gaseous GaHMeCl, name: chlorohydrido(methyl)gallium by B2GP-PLYP-D3(BJ)//ωB97X-D3(BJ) → vertical ionisation energy (VIE) 10.45 eV